Crystal & Symmetry & Case & Method & Remark & Result \\
\hline
rock-salt HfC & Fm-3m & +1% biaxial strain in the (111) plane & SG4 & without LO-TO splitting & ω$_{max}$(Γ) 448 cm-1 \\
Al$_2$SeSI$_2$ & P$\bar{1}$, triclinic & - & BEEF-vdW & doubtful & directional harmonic mean hole mass ⟨1/m$_h$*⟩⁻¹ 1.052 m0 \\
Bi2As3P3S12 & Pm & - & PET-MAD-S 1.6+D3(BJ) (machine-learned potential) & - & mean atomic volume 22.4 Å³ per atom \\
WVTiC3 & P-6 & - & GGA-PBEsol & - & v$_t$ (polycrystal) 3.864 km s⁻¹; Debye temperature from elastic wave velocities 597.8 K \\
BaNbP$_2$O$_8$ & C2/m, monoclinic & +2.25% uniaxial strain along [100], other dimensions held & r²SCAN+rVV10 & - & strain energy E$_s$ 1.581 meV atom⁻¹; uniaxial stress σ (positive in tension) 1.599 GPa \\
MgTiSiO5 & Cc & - & GGA-PBEsol & - & lowest Γ-point phonon frequency excluding acoustic modes (imaginary reported as negative) 77.19 cm-1; mean high-frequency relative permittivity 4.260; orientationally averaged refractive index in the long-wavelength limit 2.064 \\
TaRhNiMn & I$\bar{4}$m2, tetragonal & - & PBEsol+SOC & - & electronic DOS in a window of about ±0.4 eV centered on the Fermi energy 0.838 states/eV per atom; largest single-site spin moment (m$_{max}$) 2.390 μ_B; maximum magnitude of the site-projected orbital moment 0.034 μ_B \\
TiZrV$_2$N$_4$ & P3m1, trigonal & - & PET-OMat-S (machine-learned potential) & - & C44 98.10 GPa; Hill-averaged Poisson ratio 0.334 \\